First-principles data

We ran r²SCAN on SrPdAg4 [#216] and found that its interband contribution to ε2 at 0.5 eV is 1.6, its interband contribution to ε2 at 0.75 eV is 23, its interband contribution to ε2 at 1 eV is 88, its interband contribution to ε2 at 1.25 eV is 37, its interband contribution to ε2 at 1.5 eV is 17 and its interband contribution to ε2 at 2 eV is 9.4. When Y3Mg2Ag [#123] is calculated with r²SCAN, the interband contribution to ε2 at 0.5 eV is 50, the interband contribution to ε2 at 0.75 eV is 31, the interband contribution to ε2 at 1 eV is 22, the interband contribution to ε2 at 1.25 eV is 19, the interband contribution to ε2 at 1.5 eV is 18 and the interband contribution to ε2 at 2 eV is 14. When Co2RhGa4 [#139] is calculated with r²SCAN (remark: metallic, and in good metals electrons carry most of the heat), the B/G ratio is 2.14, the longitudinal sound velocity is 5.39 km s⁻¹, the transverse sound velocity is 2.89 km s⁻¹, the average acoustic velocity is 3.23 km s⁻¹, the Debye temperature θD is 401 K and the κL,min is 1.1 W m-1 K-1. We ran r2SCAN + SOC on TlAgSrF6 [#102] and found that its spin-splitting energy ΔE (VB) is 0.00 meV and its CB spin splitting is 0.00 meV. We ran r²SCAN on Zr2IrIn [P4/mmm] and found that its C11 is 237 GPa, its C12 is 87.9 GPa, its C13 is 78.0 GPa, its C33 is 205 GPa, its C44 is 69.4 GPa and its C66 is 55.3 GPa. We ran r2SCAN+U on LiNpVO6 [#2] and found that its total magnetic moment per atom is 0.11 μB per atom. We ran r²SCAN on AgScGeS3 [#62] and found that its me* is 0.52 mₑ. When Cs3Nd2TbTe6 [#12] is calculated with r2SCAN+rVV10, the electron occupation of the 5p subshell per cesium atom is 6.0, the centroid of the occupied Cs 5p PDOS (E_VBM = 0) is -8.60 eV, the electron occupation of the 5d subshell per neodymium atom is 1.8, the electron occupation of the 5d subshell per terbium atom is 1.8, the electron occupation of the 5s subshell per tellurium atom is 1.7 and the centroid of the occupied Te 5s PDOS (E_VBM = 0) is -10.07 eV. We ran r²SCAN on Zr6FeGe2 [P-62m] and found that its spontaneous magnetization is 0.19 T and its spin polarization at the Fermi level is -9 %. We ran r²SCAN on La3Pd4Zn4 [#71] and found that its La 5d PDOS at EF (states/eV/La atom) is 0.82, its La 4f PDOS at EF (states/eV/La atom) is 0.11, its Pd 4d PDOS at EF (states/eV/Pd atom) is 0.11 and its Zn 3d PDOS at EF (states/eV/Zn atom) is 0.007. We ran r²SCAN on TiTaCr [#74] and found that its bandwidth of hyperbolic dispersion is 0.00 eV and its mean interband ε″ (800–2500 nm) is 43. When TaWB [#63] is calculated with r²SCAN, the compression modulus is 309 GPa.